crystal, space group, experiment, theory, ΔHf [eV/atom]
Li3Sn4Se8, C2/m, -, r²SCAN+rVV10, -0.72
AgLaOSe, P4/nmm, -, r²SCAN, -2.22
V3GeC, Cmcm, -, r²SCAN, -0.54
SnNi5As2, Immm, -, r²SCAN, -0.22
HfS3, P21/m, -, HSE06+D3, -1.41
B1 CaPo, -, -, HSEsol, -1.60
double perovskite MoMnBa2O6, -, -, r²SCAN, -2.68
VNbO5, P4/nmm, -, r²SCAN, -2.71
CoFe6Si, R-3m, -, r²SCAN, -0.16
Ga2AgNaO4, P21, -, r²SCAN, -1.70
SnPdAs, P21/c, -, r²SCAN+rVV10, -0.36
rock-salt BaO, Fm-3m, formation enthalpy -133.4 kcal/mol (heat of oxidation per mole of metal), r²SCAN, -2.77
TiAsTe, Immm, -, r²SCAN+D4, -0.79
YBaKB6O12, R3, -, r²SCAN, -2.87
Sb2O2Se, I4/mmm, -, r²SCAN, -0.87
stannite ZnCu2SiS4, -, -, r²SCAN, -0.68
RuCr5V6, Immm, -, r²SCAN, -0.10
IrLi3, Fm-3m, -, r²SCAN, 0.07
BaBS3, Pnnm, -, r²SCAN+rVV10, -1.24
CrI3, P63/mcm, CrI3 (P3121): formation enthalpy -205 kJ/mol (298.15 K), r²SCAN+U+rVV10, -0.53
AlFe6Ge, P4/mmm, -, r²SCAN, -0.10
CdGeO3 ilmenite, R-3, -, optB86b-vdW, -1.59
Ni3PdSi4, Pm, -, r²SCAN, -0.46
SnInTe2, R-3m, -, LDA, -0.27